Computed values

At the DFT (LDA) level, Ga₄P₂AsSb (No. 25) shows an effective mass of electrons of 0.05 m_0.
At the DFT (LDA) level, ZrSi₂O₆ (No. 21) (-1.2% (001) biaxial strain) shows an effective mass of electrons of 0.57 m_0.
According to DFT-PBEsol, In₂PO₅ (No. 2) (-1.5% (001) biaxial strain) has an effective mass of electrons of 0.63 m_0.
According to PBEsol+U, HfVO₄ (No. 115) (remark: doubtful) has an effective mass of electrons of 0.76 m_0.
According to DFT-PBEsol, a 2D sheet of SnLaSbTe₄ has an effective mass of electrons of 0.31 m_0.
At the r2SCAN+D4 level, cristobalite-type BPO₄ (No. 82) shows an effective mass of electrons of 0.56 m_0.
According to rev-vdW-DF2, ordered Sn₀.₆₂₅Ge₀.₃₇₅O (No. 8) (under 0.5 GPa) has an effective mass of electrons of 0.38 m_0.
According to DFT (LDA), Al₃P₂As (No. 156) has an effective mass of electrons of 0.32 m_0.
In experiments on Si3N4 (amorphous), the electron mass is 0.5 m_e (film, approximate value). According to DFT-PBEsol, alpha-Si3N4 (P31c) (-0.8% uniaxial strain along [0001]) has an effective mass of electrons of 0.68 m_0.
At the DFT (LDA) level, ordered K₀.₅Na₀.₅Br (No. 164) (keeping the KAgBr₂ lattice) shows an effective mass of electrons of 0.32 m_0.
According to DFT-PBEsol, CuAu-ordered Al₀.₅Ga₀.₅N has an effective mass of electrons of 0.24 m_0.
At the GLLB-SC level, Li₅PS₄Cl₂ (No. 38) (+1% (001) biaxial strain) shows an effective mass of electrons of 1.24 m_0.
According to DFT-PBEsol, ordered Mg₀.₁₂₅Zn₀.₈₇₅Te (No. 6) (+1.6% strain applied along the [100] axis) has an effective mass of electrons of 0.10 m_0.
At the DFT (LDA) level, ordered Mg₀.₅Zn₀.₅O (No. 164) (-1.2% strain applied along the [112̄0] axis) shows an effective mass of electrons of 0.30 m_0.
According to r2SCAN+rVV10, MoSSe (No. 187) (-1% strain applied along the [112̄0] axis) (remark: doubtful) has an effective mass of electrons of 0.64 m_0.
At the PBE+D3(BJ) level, HfPtS₂Se₂ (No. 156) (under uniaxial strain of +2% in the [11̄00] direction, other dimensions fixed) (remark: doubtful) shows an effective mass of electrons of 0.51 m_0.
At the DFT (LDA) level, Ge3Si3N8 (C2) (+2% biaxial strain in the (010) plane) shows an effective mass of electrons of 0.36 m_0.
According to DFT-PBEsol, Sc₃Al₂InN₆ (No. 1) (P1 ordered phase) has an effective mass of electrons of 0.49 m_0.
According to DFT-PBEsol, Sr₂TiPbO₆ (No. 87) has an effective mass of electrons of 0.39 m_0.
According to DFT-PBE, a 2D sheet of GeSb₂SeTe₃ (+1% uniaxial strain along the shortest lattice vector) has an effective mass of electrons of 0.10 m_0.
According to DFT (LDA), ordered In₀.₅Al₀.₅N (No. 8) (+3% strain applied along the [100] axis) has an effective mass of electrons of 0.17 m_0.
At the DFT (LDA) level, CuInCl4 (C2/m) shows an effective mass of electrons of 0.50 m_0.
According to r2SCAN+D3(BJ), Li₂CO₃ (No. 15) (remark: doubtful) has an effective mass of electrons of 2.75 m_0.
According to DFT-PBEsol, a 2D sheet of SnPtS₄ (+1% uniaxial strain along the shortest lattice vector) has an effective mass of electrons of 0.51 m_0.
At the r2SCAN+rVV10 level, Cd₄Sn₂SiGeO₁₂ (No. 148) shows an effective mass of electrons of 0.21 m_0.
According to DFT (LDA), CdI2-type HfS₂ (sheared by +1.12% between the [11̄00] and [0001] axes) (remark: doubtful) has an effective mass of electrons of 0.53 m_0.
At the DFT-PBE level, ordered In₀.₂₅Al₀.₇₅N (No. 6) ((001)-plane biaxial strain: +4.5%, cell clamped out of plane) shows an effective mass of electrons of 0.20 m_0.
At the DFT-PBE level, KLaTi₂O₆ (No. 38) (sheared by +2.25% between the [100] and [001] axes) shows an effective mass of electrons of 1.01 m_0.
According to DFT-PBE, m-ZrO₂ (-1.5% (001) biaxial strain) has an effective mass of electrons of 1.76 m_0.
According to DFT-PBEsol, ordered In₀.₂₅Al₀.₇₅P (No. 6) (under 1.5 GPa) has an effective mass of electrons of 0.31 m_0.
According to DFT-PBE, CuInGeS₄ (No. 82) has an effective mass of electrons of 0.20 m_0.
At the MS2 level, Ba₂OFCl (No. 67) shows an effective mass of electrons of 0.53 m_0.